DFT results

Compound  Symmetry  System  Method  Remark  Formation energy [eV/atom]
Al<sub>2</sub>AsBi  I-42d, #122  -  MS0  doubtful: it includes the strain energy of another functional's geometry  -0.28
Bi3Sb5P6Se2  Cm  -  DFT-PBEsol  -  0.02
Sr<sub>4</sub>YTe<sub>5</sub>  I4/m, #87  -  DFT-r2SCAN  -  -1.90
LaPtAuSi<sub>2</sub>  P4/nmm, #129  -  DFT-PBEsol  -  -1.01
TaRuRhGa  I-4m2, #119  -  r²SCAN+SOC  -  -0.63
Sc3Pt2  P-3m1  -  DFT-HSE06  doubtful: it includes the strain energy of another functional's geometry  -1.23
WCoNi2Si5  P3m1  -  MACE-MPA-0 (machine-learned potential)  -  -0.26
Ga<sub>4</sub>Al<sub>2</sub>AsSb<sub>5</sub>  C2, #5  -  r²SCAN+D3(BJ)-ATM  doubtful: it includes the strain energy of another functional's geometry  -0.26
CsIF  I4/mmm  -  r²SCAN+SOC  doubtful: it includes the strain energy of another functional's geometry  -2.01
NbTe<sub>2</sub>  P-6m2, #187  two-dimensional (2D) nanosheet, 1 layer  rVV10  -  -0.24
In5As2Sb3  Cm  -  DFT-r2SCAN  -  -0.29
Pd<sub>4</sub>Cu<sub>5</sub>  I4/mmm, #139  -  WC  -  -0.06
CsTl<sub>2</sub>NbTeSe<sub>3</sub>  Cm, #8  -  DFT-HSE06  -  -0.82
PdGaAl  I4mm  -  OFR2  doubtful: it includes the strain energy of another functional's geometry  -0.50
CaCu<sub>2</sub>As<sub>2</sub>  P-3m1, #164  -  PET-OMAD-S (machine-learned potential)  -  -0.43
MgZn<sub>3</sub>In<sub>4</sub>As<sub>4</sub>Se<sub>4</sub>  R3m, #160  -  DFT-r2SCAN  -  -0.64